DFT results

| crystal | system | theory | remark | oxygen K-edge XAS onset (0.25 Mb cross-section threshold) [eV] | center of gravity of the O K-edge absorption from 528 to 548 eV [eV] | position of the 1st of 3 absorption peaks at the O K edge [eV] | energy of the 2nd of 3 maxima in the oxygen K-edge X-ray absorption spectrum [eV] | O K-edge absorption peak energy (3rd of 3 peaks) [eV] |
|---|---|---|---|---|---|---|---|---|
| low-density amorphous InGaZnO$_4$ (4.75 g/cm³) | O atom (neighbours Ga at 1.91 Å (which has 4 O), In at 2.05 Å (5 O), In at 2.25 Å (5 O), In at 2.65 Å (6 O)), defect-free, melt-quenched sample 2, broadened by 1 eV, energy scale aligned to the experimental peak of ZnO | r2SCAN with half a core hole | such values missed their lab check; a learned potential made the glass | 531.55 | 538.41 | 533.6 | 535.6 | 538.3 |